Relaxed structures from a DFT study of these cases:
- an O vacancy with added NH near the interface of monoclinic HfO2(001) on amorphous SiO2
- an O vacancy near the interface of monoclinic HfO2(001) on amorphous SiO2

They can include metastable forms and reference structures, such as a clean host or a free molecule. Learned potentials proposed many of the starting structures, and made any amorphous part.

A periodic cell (HHf50NO177Si39, charge +4), relaxed in r2SCAN:
268
Lattice="11.4649 0 0 0.1224 11.5557 0 0 0 26.6217" pbc="T T T"
O 0.542 4.048 0.039
O 10.487 1.806 0.097
O 2.89 8.608 0.096
O 7.938 8.818 0.111
O 3.439 11.285 0.101
O 1.179 6.71 0.195
O 6.125 4.122 0.297
O 2.79 2.253 0.525
O 9.653 5.261 0.536
O 0.598 9.281 0.507
O 7.45 0.209 0.647
Hf 5.677 11.361 0.641
O 5.466 6.955 0.774
Hf 3.549 6.738 0.91
Hf 10.001 8.985 0.944
Hf 0.784 2.199 1.192
Hf 7.75 4.461 1.201
Hf 9.132 0.751 1.38
Hf 4.707 3.151 1.361
Hf 0.134 5.552 1.545
Hf 2.401 10.061 1.537
Hf 6.826 7.969 1.65
O 1.184 0.273 1.795
O 8.289 2.653 1.809
O 3.588 4.859 1.761
O 5.828 9.689 1.893
O 10.636 7.325 2.008
O 5.468 1.425 2.39
O 7.752 6.132 2.45
O 10.134 10.66 2.421
O 0.909 3.741 2.536
O 3.283 8.319 2.588
O 10.813 1.716 2.741
O 8.61 8.644 2.725
O 6.293 4.001 2.812
O 1.656 6.246 2.833
O 3.838 10.931 2.806
O 10.329 5.078 3.236
O 8.148 0.522 3.306
O 3.525 2.804 3.254
O 1.243 9.692 3.304
O 5.903 7.547 3.512
Hf 7.122 2.246 3.638
Hf 0.322 11.507 3.631
Hf 2.607 4.575 3.658
Hf 9.491 6.926 3.666
Hf 4.826 9.3 3.727
Hf 3.964 1.009 4.016
Hf 10.848 3.311 4.113
Hf 6.317 5.65 4.121
Hf 1.767 7.887 4.114
Hf 8.668 10.263 4.078
O 1.927 0.729 4.445
O 8.841 2.999 4.504
O 4.315 5.357 4.473
O 6.65 10.007 4.465
O 11.219 7.527 4.578
O 5.855 1.25 5.065
O 1.291 3.563 5.113
O 8.202 5.875 5.106
O 10.546 10.483 5.087
O 3.643 8.177 5.189
O 11.127 1.411 5.355
O 6.567 3.716 5.378
O 2.044 6.007 5.416
O 8.924 8.333 5.375
O 4.347 10.644 5.379
O 3.586 1.967 5.957
O 10.479 4.338 5.964
O 1.373 8.888 6.01
O 8.282 11.241 5.978
O 5.955 6.521 6.077
Hf 1.582 1.668 6.262
Hf 8.46 4.016 6.284
Hf 3.936 6.299 6.316
Hf 10.841 8.579 6.307
Hf 6.274 10.928 6.263
Hf 9.905 0.377 6.701
Hf 5.322 2.681 6.693
Hf 0.754 4.993 6.724
Hf 7.69 7.307 6.735
Hf 3.123 9.588 6.752
O 4.325 4.451 7.142
O 6.672 9.067 7.106
O 2.112 11.352 7.101
O 8.968 2.204 7.153
O 11.29 6.787 7.234
O 6.216 0.996 7.708
O 1.631 3.311 7.736
O 10.893 10.228 7.703
O 8.554 5.634 7.75
O 4.011 7.88 7.816
O 0.095 1.238 7.981
O 6.992 3.599 7.979
O 2.431 5.874 8.018
O 9.345 8.171 8.028
O 4.761 10.483 7.953
O 8.883 0.081 8.6
O 4.291 2.362 8.614
O 11.143 4.66 8.651
O 6.664 7.021 8.748
O 2.07 9.224 8.725
Hf 7.895 1.849 8.868
Hf 3.291 4.091 8.906
Hf 5.697 8.789 8.914
Hf 1.073 11.022 8.877
Hf 10.185 6.442 8.976
Hf 4.705 0.51 9.294
Hf 0.091 2.826 9.344
Hf 9.408 9.796 9.313
Hf 7.044 5.155 9.377
Hf 2.524 7.359 9.36
O 2.688 0.225 9.717
O 7.422 9.656 9.658
O 9.592 2.394 9.924
O 5.019 4.851 9.859
O 0.494 7.158 9.948
O 6.591 0.808 10.322
O 1.998 2.989 10.334
O 8.909 5.325 10.323
O 11.278 9.992 10.313
O 7.271 3.268 10.528
O 4.329 7.652 10.511
O 5.171 10.217 10.505
O 0.41 0.91 10.566
O 2.697 5.474 10.602
O 9.476 7.895 10.751
O 4.308 1.443 11.206
O 11.215 3.744 11.295
O 9.061 10.81 11.276
Hf 2.302 1.22 11.476
O 2.561 9.619 11.529
Hf 7.117 10.616 11.504
Hf 9.162 3.694 11.555
Hf 4.629 5.776 11.644
O 6.636 5.968 11.576
Hf 11.336 8.208 11.618
Hf 6.13 2.224 11.839
Hf 10.627 0.099 11.91
Hf 1.542 4.418 11.99
O 6.782 8.65 12.082
Hf 4.663 9.105 12.146
N 3.064 10.611 12.053
Hf 8.177 7.07 12.343
O 4.905 3.82 12.539
O 1.614 7.578 12.461
O 11.049 9.858 12.819
O 7.27 0.75 12.882
O 9.697 1.664 12.902
O 2.509 2.805 12.915
O 7.652 3.13 13.044
O 9.264 5.143 12.986
O 0.871 0.631 13.125
O 3.005 5.452 13.159
O 10.372 7.277 13.174
O 4.169 7.517 13.23
O 5.622 10.629 13.172
O 0.45 5.194 13.404
H 0.278 9.721 13.517
Si 3.957 3.04 13.645
Si 2.635 6.99 13.578
O 4.789 1.598 13.713
Si 8.276 1.778 13.716
Si 10.498 5.772 13.87
O 7.977 7.233 14.274
O 1.56 9.986 14.334
Si 5.122 0.092 14.376
Si 0.919 11.512 14.611
O 3.825 3.605 15.091
O 2.194 7.505 15.052
O 3.959 11.007 15.072
O 10.847 11.253 15.083
O 8.204 1.775 15.325
O 10.393 5.45 15.44
O 6.204 0.295 15.508
O 8.951 9.353 15.473
Si 1.573 8.899 15.607
Si 8.233 7.89 15.738
O 1.684 0.599 15.778
O 11.474 8.839 15.957
Si 10.317 9.994 16.043
Si 6.908 1.496 16.341
O 5.978 2.829 16.401
O 6.8 8 16.422
Si 3.011 11.197 16.383
Si 4.59 3.686 16.529
O 4.782 5.264 16.745
O 2.438 9.704 16.719
O 9.131 7.086 16.831
Si 10.298 5.973 16.998
O 0.233 6.659 17.425
O 10.168 10.534 17.519
O 3.591 0.412 17.579
O 3.546 3.051 17.564
O 4.608 7.821 17.641
O 7.196 0.92 17.807
Si 6.116 8.424 17.822
Si 4.233 6.26 17.921
O 6.368 10.01 17.876
O 2.652 6.104 18.073
O 10.025 4.843 18.153
Si 3.146 1.753 18.434
O 1.567 1.643 18.695
Si 1.229 6.505 18.702
Si 7.024 11.176 18.793
Si 10.049 10.714 19.13
O 5.01 5.745 19.231
O 6.684 7.771 19.2
O 8.459 10.794 19.445
O 10.733 0.491 19.503
O 1.353 7.884 19.508
Si 10.734 4.503 19.628
O 0.644 5.358 19.664
O 4.025 1.817 19.758
Si 0.423 1.556 19.86
O 11.122 2.964 19.856
O 10.752 9.472 19.886
O 5.894 11.397 19.911
Si 6.173 6.492 20.067
O 7.407 5.504 20.32
Si 0.743 9.022 20.462
O 1.802 10.258 20.453
Si 4.823 0.831 20.761
O 9.814 4.905 20.891
O 1.186 1.125 21.243
Si 8.355 5.036 21.547
O 5.481 6.846 21.497
O 3.658 0.074 21.62
O 5.897 1.705 21.566
Si 2.173 11.336 21.625
O 5.259 4.194 21.96
O 0.584 8.524 22.002
O 7.792 3.611 22.14
Si 6.295 3.02 22.389
Si 5.048 5.691 22.551
O 8.323 6.182 22.717
O 1.669 10.667 23.041
O 3.551 5.791 23.088
Si 0.749 9.341 23.39
O 6.094 2.513 23.93
O 6.002 5.796 23.859
Si 7.394 6.564 24.002
O 10.763 9.752 23.962
O 10.138 0.658 24.321
O 1.703 4.664 24.345
O 7.119 8.128 24.264
O 11.239 2.95 24.4
Si 3.22 5.138 24.535
O 8.27 10.397 24.508
O 3.553 1.389 24.587
O 1.357 8.405 24.573
O 10.699 5.463 24.754
Si 9.805 10.73 24.792
Si 4.823 2.407 24.895
O 4.116 3.848 24.965
Si 0.331 4.325 25.041
Si 11.091 1.58 25.189
O 8.123 5.982 25.346
Si 7.274 9.379 25.279
O 1.129 1.056 25.694
O 3.457 6.191 25.69
O 5.933 10.152 25.715
Si 9.677 6.17 25.772
Si 2.77 1.058 25.966
O 10.136 7.68 26.014
Si 1.391 8.193 26.165
O 5.222 1.783 26.375
O 9.97 10.74 26.426

A periodic cell (HHf50NO177Si39, charge +4), relaxed in r2SCAN:
268
Lattice="11.4649 0 0 0.1224 11.5557 0 0 0 26.6217" pbc="T T T"
O 10.525 1.792 0.108
O 0.556 4.06 0.052
O 2.887 8.614 0.115
O 7.958 8.802 0.122
O 3.487 11.303 0.091
O 1.15 6.73 0.162
O 6.16 4.104 0.277
O 2.814 2.259 0.541
O 9.663 5.251 0.539
O 0.586 9.297 0.477
O 7.459 0.237 0.64
Hf 5.655 11.367 0.731
O 5.411 6.93 0.813
Hf 10.002 8.973 0.997
Hf 3.487 6.752 1.067
Hf 0.806 2.198 1.22
Hf 7.78 4.45 1.226
Hf 9.174 0.747 1.41
Hf 4.722 3.149 1.417
Hf 0.129 5.531 1.585
Hf 2.418 10.08 1.556
Hf 6.831 7.93 1.668
O 1.21 0.283 1.789
O 8.307 2.635 1.78
O 3.618 4.837 1.769
O 5.872 9.673 1.89
O 10.665 7.321 2.014
O 5.491 1.397 2.377
O 10.15 10.643 2.412
O 7.764 6.114 2.451
O 0.928 3.736 2.553
O 3.306 8.331 2.58
O 10.823 1.706 2.744
O 8.618 8.621 2.727
O 6.314 3.977 2.807
O 1.735 6.25 2.765
O 3.891 10.934 2.766
O 10.351 5.074 3.233
O 8.166 0.522 3.289
O 3.572 2.809 3.277
O 1.252 9.694 3.261
O 5.919 7.542 3.501
Hf 7.153 2.245 3.69
Hf 2.622 4.57 3.709
Hf 9.511 6.93 3.718
Hf 0.346 11.516 3.671
Hf 4.862 9.308 3.752
Hf 3.978 1 4.06
Hf 1.773 7.894 4.129
Hf 8.684 10.264 4.109
Hf 10.876 3.302 4.165
Hf 6.343 5.638 4.16
O 1.95 0.726 4.441
O 8.864 3.007 4.5
O 4.339 5.365 4.453
O 6.671 10 4.463
O 11.239 7.499 4.585
O 5.878 1.274 5.048
O 1.321 3.578 5.118
O 8.237 5.89 5.114
O 10.566 10.507 5.066
O 3.657 8.197 5.153
O 11.16 1.429 5.357
O 6.604 3.739 5.38
O 2.065 6.022 5.395
O 8.964 8.35 5.384
O 4.382 10.673 5.353
O 1.372 8.933 5.908
O 8.295 11.263 5.942
O 3.609 1.953 5.974
O 10.503 4.351 5.973
O 5.978 6.538 6.056
Hf 1.598 1.662 6.326
Hf 8.484 4.027 6.344
Hf 3.958 6.312 6.332
Hf 6.295 10.937 6.296
Hf 10.864 8.591 6.356
Hf 9.924 0.384 6.735
Hf 5.341 2.708 6.718
Hf 3.114 9.599 6.733
Hf 0.768 5.014 6.776
Hf 7.717 7.316 6.785
O 8.987 2.219 7.15
O 4.338 4.471 7.118
O 6.709 9.092 7.109
O 2.117 11.353 7.073
O 11.354 6.831 7.278
O 6.218 1.008 7.673
O 1.655 3.313 7.729
O 10.885 10.238 7.679
O 8.587 5.636 7.775
O 4.026 7.894 7.756
O 4.766 10.489 7.947
O 0.114 1.226 7.99
O 7.016 3.611 7.986
O 2.453 5.876 8.005
O 9.355 8.163 8.042
O 8.821 0.077 8.535
O 1.978 9.161 8.492
O 4.373 2.432 8.625
O 11.198 4.696 8.681
O 6.661 7.024 8.703
Hf 7.901 1.862 8.908
Hf 3.331 4.132 8.945
Hf 5.671 8.789 8.918
Hf 1.136 10.986 8.952
Hf 10.24 6.501 9.085
Hf 4.7 0.553 9.294
Hf 2.472 7.385 9.334
Hf 9.354 9.825 9.344
Hf 0.128 2.826 9.368
Hf 7.098 5.186 9.422
O 2.695 0.404 9.601
O 7.369 9.568 9.719
O 5.058 4.924 9.84
O 9.616 2.424 9.902
O 0.549 7.189 10.011
O 11.187 10.075 10.249
O 6.57 0.851 10.282
O 2.037 3.052 10.314
O 8.966 5.353 10.376
O 4.256 7.73 10.432
O 7.303 3.301 10.541
O 5.136 10.19 10.52
O 0.431 0.947 10.57
O 2.739 5.524 10.596
O 9.61 7.92 10.737
O 2.205 9.768 10.84
O 4.293 1.444 11.201
O 8.952 10.97 11.163
O 11.268 3.737 11.326
Hf 2.276 1.243 11.495
O 6.688 6.105 11.518
Hf 9.203 3.655 11.61
Hf 4.694 5.884 11.641
Hf 7.041 10.52 11.59
Hf 11.443 8.392 11.72
Hf 6.111 2.219 11.81
Hf 10.576 0.084 11.884
Hf 3.997 9.293 11.914
Hf 1.594 4.471 11.976
N 2.425 10.66 11.959
Hf 8.325 7.083 12.375
O 7.358 8.78 12.359
O 4.918 3.88 12.479
O 1.872 7.849 12.472
H 1.829 10.339 12.728
O 11.011 9.966 12.774
O 7.167 0.702 12.902
O 9.609 1.685 12.864
O 2.528 2.864 12.901
O 7.595 3.115 13.049
O 9.416 5.052 13.033
O 5.273 10.611 13.044
O 3.112 5.567 13.138
O 4.319 7.659 13.109
O 0.739 0.778 13.225
O 10.444 7.286 13.178
O 0.589 5.32 13.4
Si 3.987 3.106 13.603
Si 2.807 7.108 13.577
O 4.811 1.666 13.682
Si 8.202 1.743 13.694
Si 10.601 5.784 13.885
Si 4.995 0.099 14.291
O 8.049 6.973 14.342
O 1.534 10.058 14.386
Si 0.756 11.511 14.623
O 3.78 11.243 15.04
O 3.851 3.684 15.05
O 2.327 7.577 15.05
O 10.701 11.182 15.114
O 8.13 1.706 15.301
O 6.118 0.192 15.421
O 10.51 5.445 15.457
O 8.941 9.174 15.474
Si 1.588 8.936 15.581
Si 8.222 7.726 15.754
O 1.442 0.585 15.887
O 11.498 8.76 15.954
Si 10.291 9.865 16.011
Si 6.826 1.385 16.271
O 5.901 2.721 16.393
O 6.784 7.928 16.43
Si 2.86 11.262 16.377
Si 4.57 3.654 16.506
O 2.436 9.722 16.729
O 4.829 5.211 16.814
O 9.073 6.934 16.899
Si 10.304 5.898 17.018
O 3.474 3.063 17.518
O 0.19 6.632 17.51
O 10.107 10.356 17.515
O 3.479 0.426 17.595
O 4.577 7.766 17.648
O 7.16 0.828 17.738
Si 6.083 8.37 17.808
Si 4.21 6.208 17.944
O 6.305 9.957 17.893
O 2.629 6.037 18.084
O 10.044 4.735 18.15
Si 3.088 1.785 18.416
O 1.516 1.729 18.733
Si 1.216 6.423 18.74
Si 7 11.133 18.765
Si 10.016 10.633 19.096
O 6.652 7.747 19.205
O 4.943 5.742 19.304
O 10.727 0.413 19.424
O 8.43 10.753 19.438
Si 10.713 4.436 19.639
O 1.34 7.785 19.582
O 4 1.85 19.729
O 0.655 5.239 19.683
Si 0.359 1.516 19.849
O 10.999 2.886 19.946
O 10.73 9.426 19.913
O 5.894 11.429 19.898
Si 6.136 6.493 20.088
O 7.367 5.498 20.335
O 1.79 10.192 20.449
Si 0.72 8.963 20.471
Si 4.79 0.852 20.72
O 9.794 4.922 20.883
O 1.114 1.051 21.232
Si 8.339 5.037 21.537
O 5.481 6.867 21.537
O 3.625 0.073 21.568
O 5.825 1.724 21.587
Si 2.15 11.296 21.593
O 5.222 4.22 22.011
O 0.555 8.496 22.023
O 7.766 3.612 22.127
Si 6.269 3.036 22.387
Si 5.042 5.724 22.592
O 8.311 6.176 22.724
O 1.677 10.646 23.031
O 3.556 5.861 23.166
Si 0.758 9.33 23.385
O 6.113 2.553 23.945
O 5.997 5.817 23.901
Si 7.399 6.572 24.009
O 10.784 9.736 24
O 10.166 0.649 24.334
O 1.703 4.653 24.349
O 7.122 8.139 24.282
O 11.242 2.95 24.417
O 8.286 10.391 24.509
O 3.596 1.438 24.613
Si 3.201 5.154 24.574
O 1.391 8.402 24.56
O 10.706 5.467 24.759
Si 9.82 10.726 24.796
Si 4.861 2.456 24.925
O 4.133 3.896 25.007
Si 0.329 4.323 25.057
Si 11.121 1.573 25.199
Si 7.293 9.383 25.302
O 8.131 5.994 25.355
O 1.165 1.055 25.678
O 3.34 6.181 25.791
Si 9.683 6.165 25.783
O 5.977 10.187 25.757
Si 2.795 1.077 25.977
O 10.138 7.679 26.023
Si 1.406 8.219 26.149
O 5.263 1.825 26.399
O 9.944 10.736 26.44

A periodic cell (HHf50NO177Si39, charge +3, net moment 1 μB), relaxed in r2SCAN:
268
Lattice="11.4649 0 0 0.1224 11.5557 0 0 0 26.6217" pbc="T T T"
O 0.551 4.054 0.044
O 10.495 1.814 0.099
O 2.896 8.616 0.103
O 7.945 8.817 0.112
O 3.45 11.292 0.102
O 1.19 6.713 0.205
O 6.136 4.13 0.297
O 2.797 2.263 0.527
O 9.656 5.269 0.535
O 0.603 9.285 0.519
O 7.458 0.217 0.639
Hf 5.685 11.369 0.647
O 5.473 6.961 0.781
Hf 3.557 6.744 0.925
Hf 10.006 8.989 0.957
Hf 0.789 2.205 1.202
Hf 7.755 4.469 1.212
Hf 9.136 0.76 1.387
Hf 4.717 3.16 1.367
Hf 2.41 10.068 1.549
Hf 0.141 5.558 1.56
Hf 6.831 7.977 1.663
O 1.192 0.281 1.794
O 8.298 2.662 1.806
O 3.594 4.864 1.76
O 5.834 9.698 1.89
O 10.644 7.332 2.014
O 5.474 1.429 2.377
O 10.141 10.667 2.421
O 0.917 3.747 2.54
O 7.758 6.14 2.457
O 3.29 8.323 2.591
O 10.819 1.725 2.74
O 8.619 8.65 2.728
O 6.297 4.008 2.813
O 1.663 6.251 2.841
O 3.847 10.938 2.804
O 10.336 5.088 3.238
O 8.154 0.534 3.299
O 3.542 2.819 3.26
O 1.252 9.701 3.309
O 5.911 7.56 3.517
Hf 7.134 2.261 3.648
Hf 0.33 11.519 3.64
Hf 2.615 4.585 3.677
Hf 9.499 6.937 3.682
Hf 4.831 9.311 3.738
Hf 3.969 1.017 4.022
Hf 10.86 3.32 4.126
Hf 6.322 5.66 4.136
Hf 1.773 7.894 4.129
Hf 8.675 10.276 4.086
O 1.933 0.747 4.436
O 8.851 3.016 4.502
O 4.32 5.38 4.47
O 6.656 10.021 4.455
O 11.225 7.528 4.591
O 5.861 1.269 5.05
O 1.3 3.58 5.112
O 8.213 5.893 5.111
O 10.559 10.496 5.087
O 3.65 8.195 5.191
O 11.136 1.428 5.346
O 6.58 3.736 5.373
O 2.053 6.023 5.427
O 8.937 8.349 5.384
O 4.353 10.66 5.374
O 3.592 1.961 5.964
O 10.49 4.359 5.97
O 1.377 8.889 6.009
O 8.289 11.261 5.956
O 5.964 6.53 6.083
Hf 1.585 1.672 6.274
Hf 8.47 4.034 6.298
Hf 3.941 6.313 6.337
Hf 10.848 8.59 6.33
Hf 6.281 10.944 6.264
Hf 9.916 0.387 6.703
Hf 5.325 2.702 6.692
Hf 0.757 5.018 6.749
Hf 7.703 7.318 6.753
Hf 3.12 9.604 6.762
O 8.985 2.224 7.141
O 4.314 4.462 7.122
O 6.684 9.084 7.096
O 2.087 11.346 7.077
O 11.316 6.819 7.269
O 6.225 1.01 7.68
O 1.633 3.323 7.72
O 10.901 10.234 7.712
O 8.568 5.646 7.761
O 4.011 7.894 7.82
O 4.769 10.497 7.935
O 0.101 1.246 7.968
O 7.004 3.611 7.965
O 2.433 5.891 8.035
O 9.35 8.175 8.045
O 8.867 0.091 8.545
O 4.342 2.402 8.608
O 11.175 4.703 8.683
O 6.662 7.038 8.74
O 2.07 9.237 8.731
Hf 7.909 1.864 8.864
Hf 3.285 4.095 8.924
Hf 5.688 8.808 8.901
Hf 1.085 11.036 8.911
Hf 10.224 6.49 9.039
Hf 4.707 0.539 9.28
Hf 0.136 2.831 9.35
Hf 9.404 9.825 9.319
Hf 7.056 5.171 9.368
Hf 2.504 7.37 9.396
O 2.705 0.302 9.609
O 7.422 9.642 9.644
O 5.031 4.874 9.833
O 9.599 2.41 9.922
O 0.506 7.232 10.01
O 6.595 0.835 10.281
O 2.026 2.993 10.3
O 8.909 5.384 10.34
O 11.218 10.066 10.338
O 0.406 0.971 10.535
O 7.285 3.292 10.515
O 4.3 7.697 10.533
O 5.176 10.202 10.487
O 2.714 5.467 10.596
O 9.561 7.948 10.795
O 8.99 11 11.144
O 4.328 1.414 11.193
O 11.224 3.741 11.291
Hf 2.319 0.953 11.517
O 6.649 5.993 11.54
O 1.858 10.313 11.549
Hf 7.092 10.622 11.469
Hf 9.175 3.713 11.555
Hf 4.643 5.758 11.641
Hf 11.493 8.379 11.711
Hf 6.115 2.226 11.803
Hf 10.578 0.195 11.856
Hf 1.584 4.33 11.959
O 6.852 8.675 12.087
Hf 4.623 9.083 12.139
N 3.022 10.526 12.156
Hf 8.218 7.08 12.253
O 1.866 7.709 12.336
O 4.874 3.802 12.503
O 10.647 9.933 12.839
O 7.246 0.773 12.875
O 9.657 1.739 12.886
O 2.497 2.696 12.887
O 9.355 5.214 12.928
O 7.625 3.183 13.034
O 3.028 5.439 13.114
O 5.566 10.63 13.117
O 0.73 0.621 13.161
O 10.564 7.348 13.222
O 4.301 7.443 13.239
O 0.531 5.207 13.355
Si 2.716 6.991 13.525
Si 3.931 2.993 13.603
H 10.112 9.699 13.612
O 4.818 1.596 13.707
Si 8.234 1.825 13.7
Si 10.596 5.808 13.83
O 8.036 7.177 14.209
Si 5.108 0.079 14.344
O 1.487 9.9 14.302
Si 0.841 11.386 14.577
O 3.795 3.588 15.042
O 2.195 7.456 14.985
O 3.952 11.005 15.047
O 10.802 11.176 15.181
O 8.164 1.796 15.311
O 10.451 5.418 15.391
O 9.034 9.254 15.383
O 6.209 0.245 15.473
Si 1.572 8.853 15.555
O 1.622 0.501 15.741
Si 8.264 7.815 15.673
O 11.513 8.778 16.068
Si 10.334 9.899 16.11
Si 6.876 1.46 16.315
Si 2.974 11.147 16.334
O 5.914 2.771 16.394
O 6.84 7.993 16.37
Si 4.535 3.644 16.488
O 4.748 5.217 16.727
O 2.482 9.627 16.665
O 9.129 7.005 16.791
Si 10.312 5.906 16.952
O 0.236 6.582 17.413
O 3.533 0.372 17.547
O 3.47 3.019 17.51
O 4.642 7.779 17.591
O 10.017 10.358 17.583
O 7.181 0.888 17.783
Si 6.145 8.388 17.773
Si 4.235 6.232 17.898
O 6.38 9.975 17.863
O 10.019 4.78 18.113
O 2.658 6.113 18.097
Si 3.088 1.717 18.382
O 1.511 1.615 18.66
Si 1.211 6.455 18.7
Si 6.991 11.159 18.783
O 5.018 5.719 19.206
O 6.708 7.732 19.155
Si 9.977 10.654 19.174
O 10.701 0.431 19.443
O 1.261 7.829 19.526
O 8.397 10.803 19.514
Si 10.715 4.45 19.594
O 0.645 5.274 19.637
O 3.963 1.808 19.712
Si 0.375 1.505 19.822
O 11.056 2.903 19.843
O 5.831 11.393 19.866
Si 6.177 6.473 20.037
O 10.683 9.444 19.979
O 7.403 5.479 20.301
Si 0.693 8.975 20.491
O 1.764 10.203 20.451
Si 4.77 0.833 20.717
O 9.805 4.881 20.859
O 1.132 1.076 21.209
O 5.844 1.714 21.52
Si 8.352 5.014 21.526
O 5.485 6.843 21.465
O 3.615 0.066 21.584
Si 2.136 11.303 21.601
O 5.248 4.202 21.952
O 0.575 8.481 22.034
O 7.775 3.59 22.113
Si 6.271 3.011 22.361
Si 5.052 5.704 22.537
O 8.33 6.165 22.693
O 1.655 10.649 23.03
O 3.56 5.814 23.089
Si 0.742 9.326 23.404
O 6.014 5.814 23.838
O 6.081 2.491 23.899
Si 7.413 6.569 23.983
O 10.758 9.75 23.969
O 10.151 0.661 24.324
O 1.718 4.672 24.349
O 7.147 8.135 24.252
O 11.255 2.955 24.405
Si 3.234 5.153 24.537
O 8.274 10.409 24.514
O 3.547 1.399 24.586
O 1.359 8.405 24.589
O 10.716 5.47 24.757
Si 9.81 10.736 24.802
Si 4.824 2.41 24.887
O 4.136 3.86 24.944
Si 0.347 4.332 25.048
Si 11.102 1.585 25.195
O 8.142 5.985 25.323
Si 7.283 9.381 25.283
O 1.136 1.056 25.696
O 3.47 6.198 25.696
O 5.94 10.151 25.716
Si 9.689 6.176 25.774
Si 2.776 1.065 25.973
O 10.146 7.686 26.019
Si 1.397 8.197 26.182
O 5.228 1.793 26.364
O 9.979 10.744 26.431
